Computed values

* amorphous InGaZnO₄ (a-InGaZnO₄), O atom (bonded to 3 In and 1 Zn; 2.62 Å from the defect) at interstitial H (charge -1; as H on metal; nearest metals Ga at 1.6 Å, In at 2.1 Å, In at 2.7 Å, Zn at 3.3 Å and In at 3.4 Å): HSE06 on r2SCAN geometries (remark: such values missed their lab check; a learned potential made the glass; usually not the lowest form at this charge) quadrupole coupling C_Q of ¹⁷O 2.80 MHz